Computed values

compound	system	functional	remark	reaction barrier from the adsorbed state [eV]	E$_{TS}$ relative to the separated reactants [eV]
a-Si$_{3}$N$_{4}$ with 4.3 F/nm² and 4.3 NH/nm²	reaction Mo(CO)6 → Mo(CO)5* + CO, simulation cell cross-section 1.16 nm²	HSE06-D3(BJ)//r²SCAN+rVV10	r2SCAN+rVV10 missed its lab check on barriers; its edge-sharing tetrahedra may be unusually reactive; one patch of a glass that a learned potential made; the slab has a lower form	1.31	0.61